r2SCAN+rVV10 gives the etch step (*O)3Si(OH) + HF(g) + NH3(g) → (*O)2SiF(OH) + *OH + NH3(g) (HF breaking the Si-O back bond, with NH3 as the proton's relay) on a-SiO2 (1.4 free OH nm⁻²) (at the Si that starts bonded to O at 1.62, O at 1.64, O at 1.64 and O at 1.66 Å, whose 1.66 Å bond breaks, 1.45 nm² cell) (remark: one patch of a glass that a learned potential made; one site of one small amorphous model; the surface is metastable, as it has a lower form) a zero-point contribution to the pre-reaction co-adsorption energy of the two molecules of 0.25 eV and a ΔZPE of reaction (isolated reactants to isolated products) of 0.13 eV.